Q: What does HISS + one-dimensional multiphonon theory with HSE06 coupling give for a defect pair of substitutional antimony and nitrogen in an interstitial position in diamond cubic Si (net magnetization 1 μB (q = +1), 0 μB (q = 0)) (remark: from an extrapolated curve; such values missed their lab check badly, and real capture can be far faster)?
A: The direct multiphonon capture cross-section at 300 K (hole capture at charge 0) is 8.9e-16 cm².

Task: estimate the r2SCAN on PBEsol geometries result for randomly placed Al vacancies in PdAl in P213 (6.2 per 100 lattice sites, or 12% of the Al sites).
Answer: rough share of the projected density of states at the Fermi level (on Al) 15 % and rough share of the projected density of states at the Fermi level (on Pd) 85 %

Task: estimate the r2SCAN+rVV10 result for Cu(100) with 25% of its top-layer atoms replaced by Si (remark: the added element's arrangement is assumed).
Answer: work function 4.64 eV

Q: What does ωB97M-V//r2SCAN+rVV10 give for a neutral Ge atom on Si's site in H-covered Si(110) (1.25 nm² surface cell) (remark: r2SCAN+rVV10 missed its lab check)?
A: The segregation energy from the sixth atomic layer to the top atomic layer (negative if favourable) is 0.13 eV, the segregation energy from the sixth atomic layer to the second atomic layer (negative if favourable) is -0.01 eV, the segregation energy from the sixth atomic layer to the third atomic layer (negative if favourable) is 0.00 eV and the segregation energy from the sixth atomic layer to the fourth atomic layer (negative if favourable) is 0.00 eV.